Compound & Symmetry & Theory & Remark & Highest zone-center phonon frequency [cm⁻¹] \\
\hline
rhombohedral C4 Ge1 Si5 & R3m & PET-OMAD-S (machine-learned potential) & without LO-TO splitting & 867 \\